Computed values

When hexagonal W3Se2Te4 (P-6m2, No. 187) ((0001)-plane biaxial strain: +2%) is calculated with r²SCAN+rVV10, the strain energy is 10.48 meV per atom and the mean in-plane stress (negative in compression) is 3.326 GPa.

We ran PET-MAD-S 1.6 (machine-learned potential) on orthorhombic Ca3Cu2O5 (Immm, No. 71) ((010)-plane biaxial strain: +1%) and found that its strain energy is 1.727 meV per atom and its mean in-plane stress (negative in compression) is 2.212 GPa.